DFT results

Calculations on YAlAs2 (space group Pmn21) with r2SCAN+rVV10 yield a density of 4.64 g/cm³, an energy above competing phases of 39 meV/atom, a cohesive energy of 4.73 eV/atom and a states at Fermi level of 0.04 per eV per atom.
With r2SCAN+rVV10, by a search for non-collinear orders, we obtain for Mn3P2S7 (space group P3m1) a net moment with spins free to turn of 0.00 μB per formula unit.